Simulation summary

Calculations on an O atom (in MoO2; bonded to Mo, and to Hf of the surface) of the adsorbed product of the step O-H* + O-MoO2Cl* → (O)2MoO2* + HCl (earlier: MoO2Cl2 binds at O-H and loses Cl as HCl) on hydroxylated m-HfO2(-111) with terminal and bridging OH coverages of 2.3 and 2.3 nm⁻² (0.76 nm⁻² coverage) with PBEsol ΔSCF on r2SCAN+rVV10 geometries (remark: its lab check passed, but had no case like this; the product may have lower forms) yield an O 1s core-level binding energy (CLBE, from the surface's pre-adsorption vacuum level, aligned to one measured peak) of 535.41 eV and an O 1s core-level shift with respect to the substrate line of 0.06 eV.